formula & system & theory & remark & core-level Hf 4f7/2 binding energy (from the vacuum level of the adsorbate-free surface, calibrated to one measured line) [eV] \\
\hline
bare m-HfO₂(001) surface & surface Hf atom (bonded to 6 O, and to Cl of the adsorbate; 1.0 Å below the adsorbate-free surface's top heavy atom) beside reacted MoO2Cl2 (split into ClMoO2 (on Hf and O) and Cl (on Hf)), surface coverage 0.95 nm⁻² & HSE06 ΔSCF on r²SCAN+rVV10 geometries & its lab check passed, but had no case like this; the surface is metastable, as it has a lower form; its calibration, in a metal, may not carry over; other products may be lower; less sure for a transition metal in a compound & 21.98 \\